Computed values

## IGZO (No. 10), substitutional Li on the Zn site (LiZn), Ga and Zn ordered in rows, charge 0, spin 1/2, about C1 symmetry, nucleus: Li with 4 O at 1.95 to 2.03 Å, part of the defect, 2.03 Å from the atom with the most spin
hybrid DFT (HSE06) results
⁷Li principal hyperfine coupling constant of smallest magnitude: 2.14 MHz
⁷Li principal hyperfine coupling constant of intermediate magnitude: -4.94 MHz
A(⁷Li) principal value (largest in magnitude): -5.93 MHz